Calculated properties

Formula; Symmetry; Case; Functional; Remark; Result
monoclinic zirconium(IV) oxide; P2_1/c, #14; magnesium-scandium pair (Mg_Zr–Sc_Zr); HSE06; -; "transition level above valence band (-1/-3) 1.63 eV; transition level below conduction band (-1/-3) 3.58 eV"
zeta-diniobium pentoxide; -; praseodymium substitutional on niobium (Pr_Nb); HSE06; "further charges may be stable; 4f levels left out"; "transition level above valence band (+2/-2) 1.63 eV; transition level below conduction band (+2/-2) 2.44 eV"